Computed values

[DFT-PBE] In2SbAsSe3Te3, sheet, on the lattice of Ga2SbAsSe3Te3 (remark: doubtful): electron affinity (EA) = 4.80 eV
[DFT-PBEsol] gallium telluride, two-dimensional crystal, uniaxial strain of +2% in the sheet plane, transverse to the shortest primitive vector: electron affinity (EA) = 3.90 eV
[rSCAN] Bi3SbS6, two-dimensional crystal (remark: doubtful): electron affinity (EA) = 5.16 eV
[HSEsol] BiSnSbS4, sheet (remark: doubtful): electron affinity (EA) = 5.15 eV
[DFT (LDA)] boron nitride, two-dimensional crystal, biaxially strained in plane by +2%: electron affinity (EA) = 1.77 eV
[DFT-PBEsol] gallium(II) sulfide, two-dimensional crystal, constrained to the GaSe lattice: electron affinity (EA) = 4.54 eV
[rSCAN] Cd2AsI, sheet: electron affinity (EA) = 3.83 eV
[RPBE] ordered W0.5Mo0.5Te2, two-dimensional crystal, biaxially strained in plane by +0.5%: electron affinity (EA) = 3.57 eV
[DFT-PBEsol] In5GaSe6, sheet (remark: doubtful): electron affinity (EA) = 4.28 eV
[DFT (LDA)] Ga4TeSeS2, sheet (remark: doubtful): electron affinity (EA) = 3.98 eV
[DFT-PBE] As4P3I3, two-dimensional crystal (remark: doubtful): electron affinity (EA) = 4.95 eV
[DFT (r2SCAN)] SbGaSe2Te, two-dimensional crystal (remark: doubtful): electron affinity (EA) = 4.25 eV
[DFT (r2SCAN)] GeSb2STe3, two-dimensional crystal, uniaxial strain of +1.5% in the sheet plane, transverse to the shortest primitive vector (remark: doubtful): electron affinity (EA) = 4.57 eV
[DFT-PBE] HfSSe, sheet: electron affinity (EA) = 4.94 eV
[HSE06@PBE] gallium selenide, two-dimensional crystal, biaxially strained in plane by -2%: electron affinity (EA) = 3.15 eV
[DFT-PBE] ScGe2SbS5, two-dimensional crystal, +1% uniaxial strain along the shortest lattice vector (remark: doubtful): electron affinity (EA) = 5.54 eV